DFT results

Crystal, Symmetry, System, Method, Nuclear quadrupole coupling constant (NQCC) of gallium-69 [MHz], Voronoi spin population of the atom [electrons]
wurtzite GaN, P63mc, "Nb on Ga's site, charge 0, spin 1, about C3v symmetry, nucleus: Ga with 4 N at 1.93 to 1.96 Å, 3.32 Å from the atom with the most spin, mean of 3 alike", DD-PBE0 on HSE06 geometries, -5.04, 0.013